crystal, system, theory, remark, change in electron barrier height on polarisation reversal (pointing away from the electrode minus towards it) [eV], thick-film-scaled change in the interfacial barrier EC − EF on ferroelectric switching (P away from minus toward the electrode) [eV], effective screening length [angstrom]
short-circuited metal-ferroelectric-metal capacitor of P4mm BaTiO3(001) with RuO2-terminated SrRuO3(001) as the metal, "21 cation planes thick, ending in BaO, cubic perovskite SrRuO3 strained to fit the film, abrupt single-domain model", r2SCAN+rVV10, "this method missed its lab check; sensitive to spin; a band edge is near the Fermi level in r2SCAN+rVV10, so carriers may spill into the film; includes any change in the interface's bonding", 0.85, 1.23, 0.158